First-principles data

[GFN1-xTB (tight binding)] Ga3Al3As5Sb (space group Cm), +1% biaxial strain in the (001) plane: atomic volume = 23.8 A^3/atom
[MACE-MPA-0 (machine-learned potential)] monoclinic CuAg3Co2 (space group #10): atomic volume = 15.0 A^3/atom
[MACE-MPA-0 (machine-learned potential)] orthorhombic ordered Sc0.5Al0.5N (space group #33): atomic volume = 12.4 A^3/atom
[DFT (PBEsol)] LiSbTe2 (space group C2): atomic volume = 27.7 A^3/atom